- Co5Fe6Ir (Immm, No. 71): r²SCAN μ_Ir 0.87 μB
- CoCrFe2 (P4/mmm, No. 123): r²SCAN μ_Cr -3.02 μB, μ_Fe 2.57 μB, μ_Co 1.30 μB
- In3Pt12W (P4/mmm, No. 123): r²SCAN μ_W 0.14 μB
- Be2Mn3Si4 (C2/c, No. 15): r²SCAN μ_Be -0.04 μB
- FeRh4Si2 (R-3m, No. 166): r²SCAN μ_Fe 3.29 μB
- Eu3O6V (Cmc2_1, No. 36): r²SCAN μ_V 0.26 μB
- Ni2Sc5Y2 (Cmce, No. 64): r²SCAN μ_Y 0.23 μB
- Co2Mn (Cmmm, No. 65): r²SCAN μ_Mn 3.31 μB